DFT results

HfO₂ (polar orthorhombic, No. 29) doped with Y and P on 3.12% and 3.12% of the cation sites respectively, stress-free, one quasi-random Hf30YPO64 cell, single domain, axis 1 the long one and 3 along the polarization as counted from fluorite
functional: HSE06 hybrid DFT
remark: not checked against measurements
33 component of the piezoelectric strain tensor d: -1.1 pm/V
31 component of the piezoelectric strain tensor d: -5.3 pm/V
32 component of the piezoelectric strain tensor d: -1.9 pm/V
15 component of the piezoelectric strain tensor d: -3.9 pm/V
24 component of the piezoelectric strain tensor d: 5.7 pm/V
piezoelectric strain coefficient d33,f of a laterally clamped film, along c: -3.16 pm/V

bare β-Ga2O3(010), Cl atom (bonded to Ga of the surface; accepting an H bond from O) of reacted HCl (split into Cl (on Ga) and H (on O)), coverage 0.73 per nm²
functional: r2SCAN ΔSCF on r2SCAN+rVV10 geometries
remark: not checked against measurements; the surface is metastable, as it has a lower form; other products may be lower
Cl 2p3/2 binding energy minus that of Cl bonded to H in gaseous HCl: -2.78 eV
initial-state contribution to the Cl 2p3/2 core-level shift relative to Cl bonded to H in gas-phase HCl: -0.36 eV
Cl 2p3/2 core-level shift minus its initial-state part, relative to Cl bonded to H in gas-phase HCl: -2.42 eV

2H-MoSe2 (P63/mmc) with V on 4.17% of the Mo sites (6.7×10²⁰ cm⁻³), bulk layered crystal, periodic array of neutral dopants, at the undoped r2SCAN+rVV10 lattice, no spin-orbit coupling
functional: TASK on r2SCAN+rVV10 geometries
remark: not checked against measurements
energy of the conduction valley at 0.25 of the way from K to H relative to the band edge in the undoped host: 0.032 eV
change in the conduction valley energy at 0.25 of the K→H path relative to the band edge due to doping: -0.016 eV
valence-band maximum minus the K valence-valley energy, undoped host: 0.330 eV
Δ depth of the K valence valley below the valence band edge, doped vs. undoped: -0.069 eV

t-Hf₀.₅Zr₀.₅O₂ (110) slab in vacuum (P42/nmc, 6 cation layers), indexed on a 3.6 × 3.6 × 5.2 Å cell, Hf and Zr in alternate planes, with 4 H2O taken up on each face per 26 Å² cell
functional: HSE06 on r2SCAN+rVV10 geometries
remark: not checked against measurements; the bare film is only metastable; some molecules are loosely bound and turn easily; sensitive to the arrangement of H
ionization energy shift with respect to the bare film (referenced to the bulk band edge, average of both faces): -1.46 eV

amorphous In-Ga-Zn-O (In:Ga:Zn = 3:1:1), O atom (neighbours Ga at 1.90 Å (which has 4 O), In at 2.15 Å (5 O), In at 2.32 Å (6 O), In at 2.32 Å (6 O); 2.04 Å from the defect) at an O vacancy (charge +2; the missing O was bonded to 2 In and 1 Ga; nearest metals Ga at 1.8 Å, In at 2.0 Å, In at 2.5 Å, In at 3.4 Å and Zn at 3.5 Å)
functional: r2SCAN ΔSCF
remark: not checked against measurements; a learned potential made the glass; includes a lasting rearrangement of the glass; without the cell's charged background, about 0.2 eV higher per unit of positive charge
O 1s core-level binding energy shift relative to the O average in the defect-free film: 0.68 eV

quartz (silica) in P3₂21, phosphorus–gallium defect pair (P_Si–Ga_Si), in its lowest form at each charge
functional: HSE06 hybrid DFT
remark: not checked against measurements
relaxation volume for q = +1, E_F at the VBM: -1.1 Å3
relaxation volume at charge +1, Fermi level at the bottom of the conduction band: 15.7 Å3

Ge(100)-p(2×2) (clean, buckled dimers), Cl atom (bonded to B; one of 2 alike) of intact adsorbed BCl3, coverage 0.78 per nm²
functional: HSE06 ΔSCF on r2SCAN+rVV10 geometries
remark: not checked against measurements; partly dissociated, with a bond stretched by over 18%; at best metastable, as a reacted form is lower
Cl 2p3/2 binding energy minus that of Cl bonded to B in gaseous BCl₃: -3.04 eV

amorphous In-Ga-Zn oxide (In:Ga:Zn = 3:2:1), O atom (bonded to 1 In, 2 Ga and 1 Zn at 1.84 to 2.62 Å), defect-free, quenched sample 3
functional: r2SCAN with semicore states
remark: such values missed their lab check; a learned potential made the glass; the sign means little, as η is near 1
¹⁷O quadrupolar coupling constant C_Q: 2.76 MHz

solid Fe(C8H9O2)2 (C8H9O2 has SMILES CCOC([O-])=C1C=CC=C1), molecular crystal, space group P21/c, 4 formula units per primitive cell
functional: rev-vdW-DF2
remark: this method missed its lab check on differences between like compounds; this functional's sublimation energies depend on the pseudopotentials
static sublimation energy without vibrational contributions: 126.6 kJ mol⁻¹
latent heat of sublimation at 298 K, estimated by subtracting 2RT from the static energy: 121.7 kJ mol⁻¹
E(unrelaxed isolated molecule) − E(crystal per molecule): 133.1 kJ mol⁻¹
negative of the intramolecular strain energy in the crystal: -6.4 kJ mol⁻¹

shorted capacitor of wurtzite Al0.67Sc0.33N (0001) on Pt(111) and under W-ended WN(0001), 8 cation planes thick, ordered alloy with zigzag chains of the rarer cation, fcc Pt and NiAs-type WN strained to fit the film, abrupt single-domain model
functional: TASK on r2SCAN+rVV10 geometries
remark: not checked against measurements; such voltages were far off in lab checks, mostly with the wrong sign
built-in potential difference at zero D field (electron SBH, top minus bottom): -0.99 V

clean GaN(10-10) surface, ordered monolayer of the carboxylic acid C13H23F3O2 (R-COOH → RCOO* + H*, R = 12,12,12-trifluorododecyl, H* on a surface anion), 3.04 molecules per nm², 1 per cell
functional: BEEF-vdW on rev-vdW-DF2 geometries
remark: this kind of calculation missed its lab check; such changes were mostly too negative
ΔWF upon coating (vacuum-level offset, band bending not included): -0.69 eV

the reaction Al(CH3)2Cl* → Al(CH3)Cl* + CH3* on Al/Ru-terminated RuAl(110)
functional: harmonic transition-state theory on rev-vdW-DF2
remark: this method missed its lab check on barriers; it probably has a faster way to split
lg(k_fwd/s⁻¹) at 200 °C: 11.9
lg(k_fwd/s⁻¹) at 300 °C: 12.0
lg(k_fwd/s⁻¹) at 400 °C: 12.1
log10 of the site-normalized backward rate constant in s⁻¹ at unit coverages, 300 °C: 9.6
log10 of the probability of reaction per surface impingement from the gas at 300 °C: 0.0

ZrO₂, polar orthorhombic phase (Pca21), clamped to the polar phase's (101) plane at 0% biaxial strain, in its own lowest orientation
functional: r2SCAN+rVV10
remark: not checked against measurements
relative energy with respect to the ferroelectric Pca2_1 film: 0.0 meV per formula unit

4H-silicon carbide, scandium–chlorine defect pair (Sc_Si–Cl_C), 4H polytype, charge -1, spin 1/2, on the hexagonal site of C and the quasi-cubic site of Si, about C1 symmetry, nucleus: Si with 3 C at 1.83 to 1.84 Å, 1 Cl at 2.38 Å and 3 Si at 2.63 to 2.64 Å, with the most spin
functional: DD-PBE0 on HSE06 geometries
integrated spin magnetization in the atom's Voronoi volume: 0.292 electrons

(2×1)-reconstructed Si(100) surface with each dimer capped by one NH₂ and one H and all NH₂ on the same side of the row, band of the scissor of NH2 bonded to Si (4 modes per cell), 1.2 nm² cell
functional: DFT (PBEsol)
remark: not checked against measurements
IR intensity per cell from the dynamic dipole normal to the surface: 37 km/mol

Si dangling bond (backed by three C) with added SH near the interface of SiO2 on the polar faces of 4H-SiC (model 3), 0.7 Å into the 4H-SiC from interface 1, the Si face, (0001), of 4H-SiC against SiO2
functional: HISS
remark: one site in one model; the site was built around H, so may be tight; a lower structure may be missing; its depth differs with its charge; not checked against measurements
binding energy (positive if bound) relative to a free SH radical, charge 0 before and after: 3.41 eV
binding energy (positive if bound) relative to a free SH radical (Fermi level at the VBM of 4H-SiC): 1.58 eV
binding energy (positive if bound) relative to a free SH radical (Fermi level at mid-gap of 4H-SiC): 3.41 eV
binding energy (positive if bound) relative to a free SH radical (Fermi level at the CBM of 4H-SiC): 3.05 eV